Computed values

β-Si3N4(0001) with 6.0 NH2 and 6.0 NH per nm², surface N atom (bonded to 2 H, and to F of the adsorbate; donating an H bond to F, donating an H bond to N; 1.6 Å above the adsorbate-free surface's top heavy atom) beside reacted F2 (split into FH2N (with NH2 from the slab, with no bond to the surface) and F (on Si)), coverage 0.67 per nm² / r2SCAN+rVV10 (remark: other products may be lower) / shortest bond length N-H: 1.02 Å / longest bond length N-H: 1.03 Å / bond length N-F (to the adsorbate): 1.45 Å / hydrogen-bond length from H to its acceptor (donated to N): 2.31 Å / hydrogen-bond length from H to its acceptor (donated to F): 2.09 Å
MoSi2 in I4/mmm, Sn in solid solution, rich limits from the elemental reference phases or the onset of spontaneous vacancy formation, neglecting secondary compound phases / r2SCAN (remark: this method missed its lab check; may not be converged with the cell's size; this route is in doubt) / equilibrium activation energy of diffusion by Si vacancies, from its most stable site (Mo-rich): 2.01 eV / equilibrium activation energy of diffusion by Si vacancies, from its most stable site (Si-rich): 2.71 eV
gaseous WF5(SMe)⁺, doublet, cation of: pentafluoro(methanethiolato)tungsten / ωB97X-D3(BJ) / Hirshfeld charge on the W atom: 1.03 e / least positive Hirshfeld charge on one F atom: -0.11 e / most positive Hirshfeld charge on one F atom: -0.07 e / Hirshfeld charge on the methanethiolato ligand: 0.48 e / Hirshfeld spin population on the W atom: 0.02 / lowest Hirshfeld spin population on one F atom: -0.01
Si2N2O in Cmc21, O vacancy (V_O), charge +2, atom: Si with 3 N at 1.65 Å, 2.2 Å from the defect / r2SCAN (remark: the vacancy's electrons may be shared out unevenly) / Bader charge of Si (ground state): 2.95 e / change in the Bader charge of Si (from the perfect crystal): -0.18 e
isolated Be⁰–Ga⁰ atom pair, lowest electronic state obtained, classical binary collision, repulsive part of the potential only, energy in the centre-of-mass frame / scalar-relativistic LDA (remark: not checked against measurements) / momentum-transfer cross section (at 100 eV): 1.85 Å² / momentum-transfer cross section (at 300 eV): 0.973 Å² / momentum-transfer cross section (at 1000 eV): 0.408 Å² / momentum-transfer cross section (at 3000 eV): 0.160 Å²
α-quartz SiO2, Pt at the Si position (Pt_Si), net magnetization 2 μB (q = 0), 1 μB (q = -1) / DD-r2SCAN (remark: such values missed their lab check) / vertical emission energy if radiative (electron capture at charge 0): 4.74 eV / vertical photoionization energy (electron release from charge -1): 6.95 eV / vertical emission energy if radiative (hole capture at charge -1): 3.63 eV / vertical photoionization energy (hole release from charge 0): 5.84 eV
bare Co(0001), N atom (in C6H18N3Si; bonded to 2 C and Si) of reacted SiH(NMe2)3 (split into C6H18N3Si (on Co) and H (on Co)), coverage 1.19 per nm² / r2SCAN ΔSCF on r2SCAN+rVV10 geometries (remark: its lab check passed, but had no case like this; other products may be lower; the hole is probably overscreened in this small cell) / core-level N 1s binding energy (from the Fermi level, calibrated to one measured line): 398.44 eV
CHCHO on Ir(211) / rev-vdW-DF2 / shortest bond from adsorbate C to surface Ir: 2.10 Å / shortest bond from adsorbate O to surface Ir: 2.11 Å / C-H bond length within the adsorbate: 1.10 Å / C-C bond length within the adsorbate: 1.43 Å / C-O bond length within the adsorbate: 1.27 Å
clean (0001)-oriented α-Al2O3 surface, C atom (in C2H5Al; bonded to 3 H and C) of reacted AlEt3 (split into C2H5Al (on O) and 2 × C2H5 (on Al)), adsorbate coverage of 0.73 per nm² / HSE06 ΔSCF on r2SCAN+rVV10 geometries (remark: not checked against measurements; other products may be lower) / core-level C 1s binding-energy shift (relative to C bonded to 3 H and C in gaseous AlEt3): -1.47 eV
clean Si-Co-Si trilayer-terminated CoSi2(111), Cl atom (bonded to Si and Co of the surface) of reacted InCl3 (split into Cl2In (on Co and Si) and Cl (on Co and Si)), adsorbate coverage of 0.91 per nm² / RPBE ΔSCF on r2SCAN+rVV10 geometries (remark: not checked against measurements; other products may be lower) / core-level Cl 2p3/2 binding-energy shift (relative to Cl bonded to In in gaseous InCl3, after adding the adsorbate-free surface's work function): -1.97 eV
monoclinic (P21/c) Hf0.5Zr0.5O2 with La on 12.5% of the cation sites, Ce on 6.25% of the cation sites and compensating vacancies on 3.12% of the O sites, stress-free, one quasi-random Hf13Zr13La4Ce2O62 cell / LDA (remark: not checked against measurements) / shortest edge of the pseudocubic cell: 5.170 Å / middle edge of the pseudocubic cell: 5.225 Å / longest edge of the pseudocubic cell: 5.294 Å
trimethylaluminium on clean Ni(100), coverage 1.04 per nm², reacted: split into AlCH3 (on Ni) and 2 × CH3 (on Ni), 2 Al-C bonds opened / rev-vdW-DF2 (remark: the same calculation in r2SCAN+rVV10 missed its lab check; counts from the monomer, though the vapour can be largely dimers; other products may be lower) / reactive adsorption energy from the gas (negative if exothermic): -2.28 eV
wurtzite AlN with Gd on 8.33% of the cation sites, (0001) film at -2% biaxial strain, one quasi-random Al44Gd4N48 cell, uniform polarization reversal through the layered hexagonal structure / PBEsol (remark: the same calculation in r2SCAN+rVV10 missed its lab check; real films switch at far lower fields) / intrinsic coercive field from the path's steepest slope (forward): 42.7 MV/cm / intrinsic coercive field from the path's steepest slope (backward): 42.6 MV/cm
hydroxylated (-111) surface of monoclinic HfO2 with 2.3 terminal and 2.3 bridging OH groups per nm², surface Hf atom (bonded to 6 O, and to As of the adsorbate; 1.9 Å below the adsorbate-free surface's top heavy atom) beside intact adsorbed AsH3, adsorbate coverage of 0.76 per nm² / HSE06 ΔSCF on r2SCAN+rVV10 geometries (remark: its lab check passed, but had no case like this; its calibration, in a metal, may not carry over; less sure for a transition metal in a compound) / core-level Hf 4f7/2 binding energy (from the vacuum level of the adsorbate-free surface, calibrated to one measured line): 21.41 eV
low-density non-crystalline InGaZnO4 (mass density 5.53 g/cm³), O atom (bonded to 1 In and 2 Zn at 1.96 to 2.06 Å), pristine, quenched model 6 / r2SCAN with semicore states (remark: such values missed their lab check; a learned potential made the glass) / quadrupole coupling C_Q of ¹⁷O: 4.25 MHz
fourth transition state in the aqueous cleavage of the Si-N bond of Si(SiH3)(NH2)2-NHSiH3 (a cluster model of silicon-rich nitride) by water (helped by H3PO4), 3 further explicit waters, etchant at 1 mol/L, associative path; at this point: H transfer / ωB97M-V/SMD//B3LYP-D4 / Si-N Wiberg bond order (bond to the leaving group): 0.43 / intrinsic atomic orbital charge on the central Si: 1.36 e / intrinsic atomic orbital charge on the leaving N: -0.94 e
the gas-phase dissociative electron attachment e⁻ + Ir(acac)(C4H6) → Ir(acac)⁻ + 1,3-C4H6, acac: acetylacetonato, ligand: butadiene / ωB97M-V//ωB97X-D3(BJ) (remark: not checked against measurements; a ground state's spin is unsure) / thermochemical threshold energy at 0 K: 3.37 eV
F at an interstitial site in amorphous In-Ga-Zn oxide (In:Ga:Zn = 3:1:2 at. ratio), -1 charge state, F as fluoride coordinated to three Zn atoms at 1.93, 2.09 and 2.16 Å / r2SCAN (remark: a learned potential made the glass) / highest harmonic wavenumber of the defect's atoms, with the host held: 390 cm-1 / Bader charge of that F: -0.78 e
amorphous In-Ga-Zn oxide (In:Ga:Zn = 3:2:1), O atom (bonded to 1 In and 2 Ga; 3.34 Å from the defect) at an O vacancy holding one H (charge -1; as H on metal; the missing O was bonded to 2 In and 2 Ga; nearest metals Ga at 2.0 Å, In at 2.1 Å, In at 2.2 Å, Ga at 2.2 Å and In at 3.5 Å) / LAK on r2SCAN geometries (remark: such values missed their lab check; a learned potential made the glass; metals trap two of the electrons, and in HSE06 such forms are almost never as stable as charge +1) / quadrupole coupling C_Q of ¹⁷O: 3.10 MHz
rutile-based superlattice of TiO2 and GeO2 layered parallel to the (001) plane, C2/m symmetry, alternating blocks of 7 and 1 cation planes, mechanically free / r2SCAN+rVV10 (remark: not checked against measurements) / share of O in the valence band edge: 0.98 / share of Ti in the conduction band edge: 0.90 / share of O in the conduction band edge: 0.06
Gd/Ta co-substituted ZrO2 (monoclinic, P21/c) with cation fractions of 3.12% and 3.12%, respectively, zero external stress, random alloy modelled by one Zr30GdTaO64 SQS / r2SCAN (remark: not checked against measurements) / shortest edge of the pseudocubic cell: 5.159 Å / middle edge of the pseudocubic cell: 5.231 Å / longest edge of the pseudocubic cell: 5.333 Å
reaction 13/15 Al3Ta(s) + TaI5(g) → 14/15 Ta2Al(s) + 5/3 AlI3(s) / rev-vdW-DF2 (remark: this method missed its lab check, putting depositions too far uphill) / electronic reaction energy: -2.52 eV / reaction free energy with each gas at 1 bar (200 °C): -1.70 eV / reaction free energy with each gas at 1 bar (300 °C): -1.55 eV / reaction free energy with each gas at 1 bar (400 °C): -1.40 eV
the aqueous equilibrium [AgI(H2O)] + I⁻ ⇌ [AgI2(H2O)]⁻ / ωB97M-V/SMD//B3LYP-D4 with 12 explicit outer waters (remark: this method missed its lab check; the method's mean absolute error on like measurements is 1.8 log units) / log10 of the binding constant at 25 °C: 6.0 / standard Gibbs energy of reaction at 25 °C: -34.1 kJ/mol
gas-phase reaction AlH2Cl → AlCl + H2 / transition-state theory on ωB97M-V//PBE0-D3(BJ) with Lindemann falloff (remark: this method missed its lab check on main-group rates; the program warned about an electronic state) / log10 of the rate constant in s⁻¹ (300 °C, in 100 Pa of N2): -17.7